Si3Ge (P-4m2) with B on 2.08% of the Ge sites (2.5×10²⁰ cm⁻³), ordered alloy, periodic array of neutral dopants, at the undoped r2SCAN lattice, no spin-orbit coupling | TASK on r2SCAN geometries (remark: the same calculation in HSE06 missed its lab check) | optical effective mass of the undoped host at the same hole concentration in the rigid-band approximation: 0.286 m_e | unscreened plasma frequency ħω_p (rigid-band model of the undoped host, same hole density): 1.10 eV
amorphous HfO2 with 6.7 OH per 100 Å² of surface, reaction O-H* + IMe → O* and (IMe·H)* (IMe = 1,3-dimethylimidazol-2-ylidene), 10 Pa gas pressure, 1.19 nm² cell | transition-state theory on HSE06-D3(BJ)//r2SCAN+rVV10 (remark: r2SCAN+rVV10 missed its lab check on sticking probabilities; no saddle was found; one patch of a glass that a learned potential made; the product can fall back, so it assumes a further step that takes 1 s) | log10 of the site-normalised net rate (s⁻¹) at 150 °C, parallel reactions not considered: -3.1 | log10 of the site-normalised net rate (s⁻¹) at 250 °C, parallel reactions not considered: -2.4 | log10 of the site-normalised net rate (s⁻¹) at 350 °C, parallel reactions not considered: -2.3 | log10 of the site-normalised net rate (s⁻¹) at 450 °C, parallel reactions not considered: -3.5
Ru2Si in Pnma, No. 62, unsupported (001) film with a thickness of 0.99 nm, made, 16 atomic layers thick, Si surface and Ru subsurface layers on each side, 0.24 Å apart before relaxation | RPBE on rescaled r2SCAN geometries (remark: not checked against measurements) | energy per atom relative to the bulk crystal at 0 K (excess atoms referenced to diamond-structure Si): 0.269 eV per atom | E_excess/A_nominal at 0 K (surplus atoms vs. diamond Si): 1.60 J m-2
the gas-phase dissociative electron attachment e⁻ + SnF3Cl → SnF3⁻ + Cl | PBE0-D3(BJ)//ωB97X-D3(BJ) (remark: not checked against measurements) | thermochemical threshold at 0 K: -0.53 eV